Calculated properties

tetragonal LaTiIr2Ga (space group I-4m2) | r²SCAN | electric field gradient Vzz at La: 10.8 ×10²¹ V/m² | electric field gradient asymmetry η at the lanthanum nucleus: 0.00 | absolute value of eQV_zz/h at the lanthanum nucleus: 53.6 MHz | highest nuclear quadrupole resonance frequency of lanthanum: 11.5 MHz | electric field gradient Vzz at Ti: 0.90 ×10²¹ V/m² | electric field gradient asymmetry η at the titanium nucleus: 0.00
hexagonal MgCuGa (space group P-62m) | r²SCAN | electric field gradient Vzz at Mg: -0.33 ×10²¹ V/m² | electric field gradient asymmetry η at the magnesium nucleus: 0.66 | absolute value of eQV_zz/h at the magnesium nucleus: 1.58 MHz | highest nuclear quadrupole resonance frequency of magnesium: 0.441 MHz | electric field gradient Vzz at Ga: 5.90 ×10²¹ V/m² | electric field gradient asymmetry η at the gallium nucleus: 0.22
ZnInGaSe2S2 (space group C2) | r²SCAN | electric field gradient Vzz at Se: -19.2 ×10²¹ V/m² | electric field gradient asymmetry η at the selenium nucleus: 0.42 | electric field gradient Vzz at S: -10.0 ×10²¹ V/m² | electric field gradient asymmetry η at the sulfur nucleus: 0.38 | absolute value of eQV_zz/h at the sulfur nucleus: 16.8 MHz | highest nuclear quadrupole resonance frequency of sulfur: 8.59 MHz
orthorhombic Zr4AuN2 (space group Cmcm) | r²SCAN | electric field gradient Vzz at N: 0.29 ×10²¹ V/m² | electric field gradient asymmetry η at the nitrogen nucleus: 0.49 | absolute value of eQV_zz/h at the nitrogen nucleus: 0.143 MHz | highest nuclear quadrupole resonance frequency of nitrogen: 0.125 MHz
tetragonal RaMg2H6 (space group P4/mmm) | r²SCAN | electric field gradient Vzz at Ra: -11.1 ×10²¹ V/m² | electric field gradient asymmetry η at the radium nucleus: 0.00 | electric field gradient Vzz at Mg: -0.64 ×10²¹ V/m² | electric field gradient asymmetry η at the magnesium nucleus: 0.00 | absolute value of eQV_zz/h at the magnesium nucleus: 3.10 MHz | highest nuclear quadrupole resonance frequency of magnesium: 0.929 MHz
orthorhombic Sr2YCu2MnO7 (space group Ima2) | r²SCAN+U | electric field gradient Vzz at Cu: -9.71 ×10²¹ V/m² | electric field gradient asymmetry η at the copper nucleus: 0.00 | absolute value of eQV_zz/h at the copper nucleus: 51.7 MHz | highest nuclear quadrupole resonance frequency of copper: 25.8 MHz | electric field gradient Vzz at Mn: -4.85 ×10²¹ V/m² | electric field gradient asymmetry η at the manganese nucleus: 0.50
tetragonal In2Te2S (space group I4_1md) | r²SCAN+rVV10 | electric field gradient Vzz at In: -10.3 ×10²¹ V/m² | electric field gradient asymmetry η at the indium nucleus: 0.34 | absolute value of eQV_zz/h at the indium nucleus: 192 MHz | highest nuclear quadrupole resonance frequency of indium: 31.7 MHz | electric field gradient Vzz at Te: -16.9 ×10²¹ V/m² | electric field gradient asymmetry η at the tellurium nucleus: 0.00
monoclinic BaSr3Zr4O12 (space group Pm) | r²SCAN | electric field gradient Vzz at Ba: -4.91 ×10²¹ V/m² | electric field gradient asymmetry η at the barium nucleus: 0.45 | absolute value of eQV_zz/h at the barium nucleus: 28.0 MHz | highest nuclear quadrupole resonance frequency of barium: 14.5 MHz
rhombohedral YTi2Co9 (space group R-3m) | r²SCAN | electric field gradient Vzz at Y: 5.23 ×10²¹ V/m² | electric field gradient asymmetry η at the yttrium nucleus: 0.00 | electric field gradient Vzz at Ti: 1.42 ×10²¹ V/m² | electric field gradient asymmetry η at the titanium nucleus: 0.00 | absolute value of eQV_zz/h at the titanium nucleus: 8.46 MHz | highest nuclear quadrupole resonance frequency of titanium: 1.81 MHz
Mg3Cu (space group Pnma) | r²SCAN | electric field gradient Vzz at Cu: 1.16 ×10²¹ V/m² | electric field gradient asymmetry η at the copper nucleus: 0.60 | absolute value of eQV_zz/h at the copper nucleus: 6.18 MHz | highest nuclear quadrupole resonance frequency of copper: 3.27 MHz
rhombohedral CaHf3TiSe8 (space group R-3m) | r²SCAN+rVV10 | electric field gradient Vzz at Ca: -0.47 ×10²¹ V/m² | electric field gradient asymmetry η at the calcium nucleus: 0.18 | absolute value of eQV_zz/h at the calcium nucleus: 0.467 MHz | highest nuclear quadrupole resonance frequency of calcium: 0.100 MHz | electric field gradient Vzz at Hf: -6.36 ×10²¹ V/m² | electric field gradient asymmetry η at the hafnium nucleus: 0.02
TlCu(SeO4)(OH) (space group P21/m) | r²SCAN+U | electric field gradient Vzz at Tl: -11.6 ×10²¹ V/m² | electric field gradient asymmetry η at the thallium nucleus: 0.19 | electric field gradient Vzz at Cu: -17.3 ×10²¹ V/m² | electric field gradient asymmetry η at the copper nucleus: 0.62 | absolute value of eQV_zz/h at the copper nucleus: 92.0 MHz | highest nuclear quadrupole resonance frequency of copper: 48.8 MHz
UAu2Si2 (space group I4/mmm) | r²SCAN | electric field gradient Vzz at Si: 1.35 ×10²¹ V/m² | electric field gradient asymmetry η at the silicon nucleus: 0.00
cubic Cs2TlScF6 (space group Fm-3m) | r²SCAN | electric field gradient Vzz at Cs: 0.00 ×10²¹ V/m² | electric field gradient Vzz at Tl: 0.00 ×10²¹ V/m² | electric field gradient Vzz at Sc: 0.00 ×10²¹ V/m² | electric field gradient Vzz at F: 2.34 ×10²¹ V/m² | electric field gradient asymmetry η at the fluorine nucleus: 0.00
YIn(BO3)2 (space group R-3) | r²SCAN | electric field gradient Vzz at Y: -6.00 ×10²¹ V/m² | electric field gradient asymmetry η at the yttrium nucleus: 0.00 | electric field gradient Vzz at In: -2.43 ×10²¹ V/m² | electric field gradient asymmetry η at the indium nucleus: 0.00 | absolute value of eQV_zz/h at the indium nucleus: 45.3 MHz | highest nuclear quadrupole resonance frequency of indium: 7.54 MHz
rhombohedral CaC2 (space group R-3m) | r²SCAN | electric field gradient Vzz at Ca: 2.43 ×10²¹ V/m² | electric field gradient asymmetry η at the calcium nucleus: 0.00 | absolute value of eQV_zz/h at the calcium nucleus: 2.40 MHz | highest nuclear quadrupole resonance frequency of calcium: 0.513 MHz | electric field gradient Vzz at C: -6.69 ×10²¹ V/m² | electric field gradient asymmetry η at the carbon nucleus: 0.00